With r2SCAN meta-GGA, we obtain for SrAl2O4 (Pnma) a field gradient Vzz (Sr) of 11.7 ×10²¹ V/m², a field gradient's asymmetry (Sr) of 0.69, a quadrupole coupling size (Sr) of 86.1 MHz and a highest NQR line (Sr) of 13.8 MHz.

With r2SCAN meta-GGA, we obtain for Yb₂Ge (Pnma, #62) a field gradient Vzz (Ge) of 1.61 ×10²¹ V/m², a field gradient's asymmetry (Ge) of 0.51, a quadrupole coupling size (Ge) of 7.61 MHz and a highest NQR line (Ge) of 1.24 MHz.

With r2SCAN meta-GGA, we obtain for KErP4O12 (P21) a field gradient Vzz (K) of 2.57 ×10²¹ V/m², a field gradient's asymmetry (K) of 0.76, a quadrupole coupling size (K) of 3.75 MHz and a highest NQR line (K) of 2.04 MHz.

With r2SCAN meta-GGA, we obtain for Cu₃MnS₄ (I-42m, #121) a field gradient Vzz (Mn) of 0.17 ×10²¹ V/m², a field gradient's asymmetry (Mn) of 0.00, a quadrupole coupling size (Mn) of 1.38 MHz, a highest NQR line (Mn) of 0.413 MHz, a field gradient Vzz (S) of 0.38 ×10²¹ V/m² and a field gradient's asymmetry (S) of 0.61.

Calculations on Sr₂GaGeAs (P2₁/m, #11) with r2SCAN+rVV10 yield a field gradient Vzz (Ga) of 12.8 ×10²¹ V/m², a field gradient's asymmetry (Ga) of 0.19, a quadrupole coupling size (Ga) of 53.0 MHz, a highest NQR line (Ga) of 26.7 MHz, a field gradient Vzz (Ge) of -3.09 ×10²¹ V/m² and a field gradient's asymmetry (Ge) of 0.99.

With r2SCAN meta-GGA, we obtain for Ba4NiAu (C2/c) a field gradient Vzz (Ni) of -5.86 ×10²¹ V/m², a field gradient's asymmetry (Ni) of 0.56, a quadrupole coupling size (Ni) of 23.0 MHz and a highest NQR line (Ni) of 12.1 MHz.

With r2SCAN meta-GGA, we obtain for LaYSeS (R3m) a field gradient Vzz (Se) of 0.68 ×10²¹ V/m², a field gradient's asymmetry (Se) of 0.00, a field gradient Vzz (S) of -0.22 ×10²¹ V/m², a field gradient's asymmetry (S) of 0.00, a quadrupole coupling size (S) of 0.362 MHz and a highest NQR line (S) of 0.181 MHz.

Calculations on CsNa₂Cu₃As₂ (R-3m, #166) with r2SCAN meta-GGA yield a field gradient Vzz (Cs) of -4.91 ×10²¹ V/m², a field gradient's asymmetry (Cs) of 0.00, a quadrupole coupling size (Cs) of 0.407 MHz, a highest NQR line (Cs) of 0.087 MHz, a field gradient Vzz (Na) of 1.71 ×10²¹ V/m² and a field gradient's asymmetry (Na) of 0.00.

Calculations on Y2Fe9Al8 (R-3m) with r2SCAN meta-GGA yield a field gradient Vzz (Y) of -0.61 ×10²¹ V/m² and a field gradient's asymmetry (Y) of 0.00.

With r2SCAN meta-GGA, we obtain for Fe₄Co₈GaSi₃ (R-3m, #166) a field gradient Vzz (Ga) of 0.90 ×10²¹ V/m², a field gradient's asymmetry (Ga) of 0.00, a quadrupole coupling size (Ga) of 3.73 MHz and a highest NQR line (Ga) of 1.86 MHz.

With r2SCAN meta-GGA, we obtain for Ca₂RhZn₆ (P-3m1, #164) a field gradient Vzz (Ca) of 1.18 ×10²¹ V/m², a field gradient's asymmetry (Ca) of 0.00, a quadrupole coupling size (Ca) of 1.17 MHz, a highest NQR line (Ca) of 0.250 MHz, a field gradient Vzz (Rh) of 0.69 ×10²¹ V/m² and a field gradient's asymmetry (Rh) of 0.00.

With r2SCAN meta-GGA, we obtain for AcCrO4Br (C2/m) a field gradient Vzz (Br) of 6.59 ×10²¹ V/m², a field gradient's asymmetry (Br) of 0.50, a quadrupole coupling size (Br) of 49.2 MHz and a highest NQR line (Br) of 25.6 MHz.